- rhombohedral Co3TiO6 (space group No. 146): r2SCAN+U mass density 5.39 g/cm3, energy relative to the most stable decomposition products 144 meV atom⁻¹